First-principles data

r²SCAN+SOC run on MgAgInSn (space group #156) finished: ΔHf = -0.02 eV per atom
SG4 run on MgBePb2P2As2 (space group #1) finished: ΔHf = 0.02 eV per atom
DFT (r2SCAN) run on Ga2AlAsS3 (space group Cm) finished: ΔHf = -0.83 eV per atom
rev-vdW-DF2 run on Cu5Bi (space group #12) (remark: doubtful: it includes the strain energy of another functional's geometry) finished: ΔHf = 0.27 eV per atom
PET-MAD-S 1.6 (machine-learned potential) run on Ti7Ir (space group #200) finished: ΔHf = -0.25 eV per atom
BEEF-vdW run on In2OTe2 (space group #109) (remark: doubtful: it includes the strain energy of another functional's geometry) finished: ΔHf = -0.48 eV per atom
PET-OMat-S (machine-learned potential) run on BeZnTe2 (space group #8) finished: ΔHf = -0.41 eV per atom
hybrid DFT (HSE06) run on AlY2LuO6 (space group P3m1) finished: ΔHf = -3.29 eV per atom
DFT (LDA) run on ZrTa3Al2C2 (space group #156) (remark: doubtful: it includes the strain energy of another functional's geometry) finished: ΔHf = -0.61 eV per atom
DFT (r2SCAN) run on La4Rh4AgAu (space group #12) finished: ΔHf = -0.71 eV per atom
DFT (LDA) run on BaLuO6Br (space group P312) (remark: doubtful: it includes the strain energy of another functional's geometry) finished: ΔHf = -1.86 eV per atom
DFT (LDA) run on Ca2HgPb (space group #225) finished: ΔHf = -0.74 eV per atom
vdW-DF3-opt2 run on CaZn3Se3Te (space group #160) finished: ΔHf = -0.81 eV per atom
MACE-MPA-0+D3(BJ) (machine-learned potential) run on LiBSiO4 (space group #82) finished: ΔHf = -2.78 eV per atom
SOGGA11 run on Rb2AuCuTe2 (space group #12) finished: ΔHf = -0.63 eV per atom
PET-OMat-S (machine-learned potential) run on HfPt2Se3Te3 (space group #156) (remark: doubtful: it includes the strain energy of another functional's geometry) finished: ΔHf = -0.52 eV per atom
BEEF-vdW run on InSb3Se3Te3 (space group #6) finished: ΔHf = -0.22 eV per atom
DFT-PBEsol run on ZrTi3Pb2O4 (space group #38) (remark: doubtful) finished: ΔHf = -1.94 eV per atom
BEEF-vdW run on YRhAu2 (space group #139) finished: ΔHf = -0.65 eV per atom
hybrid DFT (HSE06) run on Ti4RuPd (space group #123) finished: ΔHf = -0.59 eV per atom
WC run on NaLaHfSnO6 (space group #146) finished: ΔHf = -2.79 eV per atom
DFT-PBEsol run on NaMgAsO4 (space group #82) finished: ΔHf = -1.90 eV per atom
BEEF-vdW run on Ca3MgCuAg (space group #139) finished: ΔHf = -0.16 eV per atom
RPA@r²SCAN run on Na2TlPO4 (space group #121) finished: ΔHf = -2.13 eV per atom
DFT-PBEsol run on CaScP (space group #129) finished: ΔHf = -0.98 eV per atom
RPA@r²SCAN run on B3As2Sb (space group P-4m2) finished: ΔHf = 0.02 eV per atom
rVV10 run on Ti4AlC2As (space group P-6m2) (remark: doubtful: it includes the strain energy of another functional's geometry) finished: ΔHf = -0.76 eV per atom
hybrid DFT (HSE06) run on LuScIn (space group P4/nmm) (remark: doubtful: it includes the strain energy of another functional's geometry) finished: ΔHf = -0.40 eV per atom
r²SCAN+SOC run on HfV5C3N3 (space group #156) finished: ΔHf = -0.82 eV per atom
MS-B86bl run on Au2PtZn4 (space group R-3m) (remark: doubtful: it includes the strain energy of another functional's geometry) finished: ΔHf = -0.32 eV per atom
DFT (r2SCAN) run on MgCdO2 (space group #160) finished: ΔHf = -1.99 eV per atom
MACE-MPA-0 (machine-learned potential) run on SbNO (space group P32) finished: ΔHf = -0.08 eV per atom